Calculated properties

At the DFT (LDA) level, Al<sub>4</sub>GeSiS<sub>10</sub> in Pmn2<sub>1</sub> (remark: doubtful: it includes the strain energy of another functional's geometry) shows a formation energy of -0.86 eV/atom.
According to PW91, AgScPt3O8 in R3m has a formation energy of -1.06 eV/atom.